Calculated properties

The band of the Zn-O stretch of O bonded to Hf and Zn (the higher in wavenumber of 2 such; one mode per cell) at the reacting site after the step Hf-O-H* + ZnEt2 → Hf-O-ZnEt* + C2H6 (earlier: HfCl4 binds at O-H and loses Cl as HCl, then H2O replaces the grafted group's Cl with OH, releasing HCl (three times)) on hydroxylated α-cristobalite SiO₂(101) (single silanols, 4.9 OH/nm²) (1.6 nm² supercell) was studied in r2SCAN+rVV10 (remark: such values missed their lab check in r2SCAN+rVV10; the product may have lower forms; less sure, as it couples to atoms that were held), where its harmonic frequency ω equals 610 cm-1 and its ν̃_harm with H replaced by ²H equals 583 cm-1.
The B_Si–Crᵢ center in Si-I (charge +1, Cs but nearly C3v symmetry, local vibrational mode: the highest of 2) was studied in RPBE at r2SCAN's lattice, where its harmonic vibrational frequency (64-site supercell, single k-point) equals 649 cm-1.
Beᵢ in wurtzite GaN (charge +2, C3v symmetry, local vibrational mode: the highest of 3, 2-fold degenerate) was studied in r2SCAN, where its harmonic frequency ω equals 821 cm-1 and its ω_harm (reduced displacement set for functional comparison) equals 824 cm-1.
Within r2SCAN+rVV10, the band of the bend of OH bonded to Ga and In (one mode per cell) at the reacting site after the step O-H* + Si2Cl6 → O-Si(SiCl3)Cl2* + HCl (SiCl3 = trichlorosilyl) on OH-terminated amorphous InGaZnO₄ (6.9 OH nm⁻²) (1.2 nm² supercell) (remark: such values missed their lab check in r2SCAN+rVV10; one small patch, and a learned potential made the glass; the product may have lower forms) is found to have a harmonic frequency ω of 991 cm-1 and a ν̃_harm with H replaced by ²H of 742 cm-1.
Within HSE06 at r2SCAN's lattice, the Ta_Hf–Hᵢ center in o-HfO₂ (Pca2₁, No. 29) (charge -1, C1 symmetry, local vibrational mode: the 2nd highest of 3) is found to have a harmonic frequency ω of 1477 cm-1.
Within PBEsol, the band of the symmetric W-C stretch of C bonded to O and W (one mode per cell) at the reacting site after the step W(CO)6 → W(CO)5* + CO* on Ru(0001) with no preadsorbed species (1.0 nm² supercell) (remark: such values missed their lab check in r2SCAN+rVV10; the product may have lower forms) is found to have a harmonic frequency ω of 445 cm-1.
Within rev-vdW-DF2, the band of the symmetric N-H stretch of weakly hydrogen-bonded NH2 bonded to Si (one mode per cell) at the reacting site after the step N-H* + Hf(NMe2)4 → N-Hf(NMe2)3* + HNMe2 on amorphous Si₃N₄ slab bearing 4.3 NH₂ and 4.3 NH per square nanometer of surface (1.2 nm² supercell) (remark: such values missed their lab check in r2SCAN+rVV10; one small patch, and a learned potential made the glass; the product may have lower forms) is found to have a harmonic frequency ω of 3359 cm-1.
Within PBEsol, the band of the skeletal bend at N bonded to two C, Ge and Hf (mixed with the skeletal bend at Ge bonded to three Ge and N; skeletal bend at CH2 bonded to C and N; the 3rd highest in wavenumber of 3 such; one mode per cell) at the reacting site after the step Hf(NEtMe)4 → Hf(NEtMe)3* + NEtMe* on clean germanium (100) surface with p(2×2) dimer buckling (1.3 nm² supercell) (remark: another conformer than in r2SCAN+rVV10; the product may have lower forms) is found to have a harmonic frequency ω of 382 cm-1.